[a mean-field microkinetic model on optB88-vdW//rev-vdW-DF2 (worse than guessing on published processes)] thermal ALD process for RuAl with RuO4 as the first precursor and Al(CH3)3 as the second reactant on Al- and Ru-co-terminated RuAl(110), doses: 10 Pa for 2 s then 100 Pa for 10 s, with 5 s purges (remark: this model missed its lab check; saturation is unsure, as dense layers rebuild the surface; no growth of RuAl, with solid Al2O3 favoured; that may be false, as this functional puts deposition too far uphill): net growth per cycle (GPC) of Al at 400 °C = 0.00 atoms/nm², net growth per cycle (GPC) of Ru at 400 °C = 0.00 atoms/nm²
[r²SCAN on HSE06 geometries] wurtzite GaN in P6_3mc, interstitial Li adjacent to Cd incorporated on the Ga sublattice, charge +1, spin 1/2, about Cs symmetry, nucleus: Cd with 4 N at 2.10 to 2.21 Å and 1 Li at 2.40 Å, part of the defect, 2.19 Å from the atom with the most spin (remark: the isotropic part lacks core polarization): isotropic hyperfine parameter a(¹¹¹Cd) = 223 MHz, anisotropic ¹¹¹Cd hyperfine coupling constant b (A∥ = a + 2b) = -29.5 MHz